Simulation summary

Within PBE0-D3(BJ)//ωB97X-D3(BJ), the gas-phase dissociative electron attachment e⁻ + BF(OH2) → B(OH2)⁻ (as loosely held pieces) + F (remark: not checked against measurements; the neutral has a lower form) is found to have a thermochemical reaction threshold ΔE(0 K) of 1.90 eV.
the gas-phase dissociative electron attachment e⁻ + SnMe2(NH2) → SnMe2 + NH2⁻ was studied in CCSD(T)//ωB97X-D3(BJ) (remark: not checked against measurements), where its thermochemical reaction threshold ΔE(0 K) equals 1.36 eV.
the electron-impact fragmentation of RhClBr$_2$ gas into the cation RhClBr⁺ and the atomic anion Br⁻ was studied in ωB97M-V//ωB97X-D3(BJ) (remark: not checked against measurements; a ground state's spin is unsure), where its thermochemical reaction threshold ΔE(0 K) equals 8.23 eV.
Within B2GP-PLYP-D3(BJ)//ωB97X-D3(BJ), the Al(SiH$_3$)⁺ + H + 2e⁻ channel in electron ionization of gaseous AlH(SiH$_3$) (remark: not checked against measurements) is found to have a thermochemical reaction threshold ΔE(0 K) of 9.40 eV.
Within PBE0-D3(BJ)//ωB97X-D3(BJ), the gas-phase dissociative electron attachment e⁻ + Ta(vinyl)Cl4 → TaCl4 + C2H3⁻ (remark: not checked against measurements) is found to have a thermochemical reaction threshold ΔE(0 K) of 2.17 eV.
the gas-phase dissociative ionization e⁻ + AsH(NMe2) → AsH + NMe2⁺ + 2 e⁻ was studied in r²SCAN-D4//ωB97X-D3(BJ) (remark: not checked against measurements; a ground state's spin is unsure; the ion is taken intact, though it has a lower isomer), where its thermochemical reaction threshold ΔE(0 K) equals 10.83 eV.
Within B2GP-PLYP-D3(BJ)//ωB97X-D3(BJ), the gas-phase dissociative electron attachment e⁻ + MoO2Cl2(NHMe2) → MoOCl2(NHMe2)⁻ + O (remark: not checked against measurements) is found to have a thermochemical reaction threshold ΔE(0 K) of 5.03 eV.
Within PBE0-D3(BJ)//ωB97X-D3(BJ), dissociative ionization of gaseous HfF$_4$(NH$_3$) into HfF$_3$(NH$_3$) + F⁺ + 2 e⁻ by electron impact (remark: not checked against measurements) is found to have a thermochemical reaction threshold ΔE(0 K) of 24.29 eV.
Within B2GP-PLYP-D3(BJ)//ωB97X-D3(BJ), dissociative ionization of gaseous GeBr$_3$I into GeBr$_3$ + I⁺ + 2 e⁻ by electron impact (remark: not checked against measurements) is found to have a thermochemical reaction threshold ΔE(0 K) of 12.72 eV.
Within ωB97M-V//ωB97X-D3(BJ), the gas-phase dissociative electron attachment e⁻ + AcOnBu → CH3CH2CH2CH2O + CH3CO⁻ (parent molecule: butyl acetate) (remark: not checked against measurements) is found to have a thermochemical reaction threshold ΔE(0 K) of 3.80 eV.
dissociative electron capture by gaseous SiF$_3$(OCH$_2$CF$_3$) to give SiF$_2$(OCH$_2$CF$_3$) + F⁻ was studied in r²SCAN-D4//ωB97X-D3(BJ) (remark: not checked against measurements), where its thermochemical reaction threshold ΔE(0 K) equals 3.54 eV.
dissociative ionization of gaseous HNSi into SiN + H⁺ + 2 e⁻ by electron impact (parent molecule: iminosilylene) was studied in CCSD(T)//ωB97X-D3(BJ) (remark: not checked against measurements), where its thermochemical reaction threshold ΔE(0 K) equals 19.11 eV.
Within PBE0-D3(BJ)//ωB97X-D3(BJ), the electron-impact fragmentation of WH$_6$ gas into a rearranged WH$_5$⁺ cation and the atomic anion H⁻ (remark: not checked against measurements) is found to have a thermochemical reaction threshold ΔE(0 K) of 10.57 eV.
Within PBE0-D3(BJ)//ωB97X-D3(BJ), the gas-phase dissociative ionization e⁻ + Mo(PhEt)(CO)2 → Mo(PhEt)(CO) + CO⁺ + 2 e⁻ (PhEt: ethylbenzene) (remark: not checked against measurements) is found to have a thermochemical reaction threshold ΔE(0 K) of 16.21 eV.
gas-phase dissociative attachment (e + MoO(OH) → OH⁻ + MoO) was studied in B2GP-PLYP-D3(BJ)//ωB97X-D3(BJ) (remark: not checked against measurements), where its thermochemical reaction threshold ΔE(0 K) equals 3.30 eV.
the gas-phase dissociative ionization e⁻ + As(NMe2) → As⁺ + NMe2 + 2 e⁻ was studied in CCSD(T)//ωB97X-D3(BJ) (remark: not checked against measurements; a ground state's spin is unsure; an atom's spin-orbit lowering may be too small), where its thermochemical reaction threshold ΔE(0 K) equals 11.90 eV.
Within ωB97M-V//ωB97X-D3(BJ), the gas-phase dissociative ionization e⁻ + AlCl2(NEtMe) → AlCl2⁺ + NEtMe + 2 e⁻ (remark: not checked against measurements) is found to have a thermochemical reaction threshold ΔE(0 K) of 11.75 eV.
Within B2GP-PLYP-D3(BJ)//ωB97X-D3(BJ), the gas-phase dissociative ionization e⁻ + Si(iBu)F2 → Si(iBu)F⁺ + F + 2 e⁻ (remark: not checked against measurements) is found to have a thermochemical reaction threshold ΔE(0 K) of 13.34 eV.
the gas-phase dissociative electron attachment e⁻ + WO2(OEt)2 → WO2(OEt) + OEt⁻ was studied in ωB97M-V//ωB97X-D3(BJ) (remark: not checked against measurements), where its thermochemical reaction threshold ΔE(0 K) equals 2.98 eV.
the gas-phase dissociative electron attachment e⁻ + SiMe(NHMe) → SiMe + NHMe⁻ was studied in PBE0-D3(BJ)//ωB97X-D3(BJ) (remark: not checked against measurements), where its thermochemical reaction threshold ΔE(0 K) equals 3.89 eV.
the gas-phase dissociative electron attachment e⁻ + InMeEt → InMe⁻ + C2H5 was studied in CCSD(T)//ωB97X-D3(BJ) (remark: not checked against measurements), where its thermochemical reaction threshold ΔE(0 K) equals 0.69 eV.
Within B2GP-PLYP-D3(BJ)//ωB97X-D3(BJ), dissociative electron attachment to gas-phase CH$_2$FCHF$_2$ giving CH$_2$FCF$_2$⁻ (a weakly bound complex of fragments) + H (parent molecule: 1,1,2-trifluoroethane) (remark: not checked against measurements) is found to have a thermochemical reaction threshold ΔE(0 K) of 2.01 eV.
Within PBE0-D3(BJ)//ωB97X-D3(BJ), dissociative electron capture by gaseous BHF$_2$ to give BF$_2$ + H⁻ (remark: not checked against measurements) is found to have a thermochemical reaction threshold ΔE(0 K) of 3.85 eV.
Within CCSD(T)//ωB97X-D3(BJ), the gas-phase dissociative electron attachment e⁻ + WO2Cl2 → WO2Cl⁻ + Cl (remark: not checked against measurements; some of this molecule's thresholds have a large triples correction) is found to have a thermochemical reaction threshold ΔE(0 K) of 1.95 eV.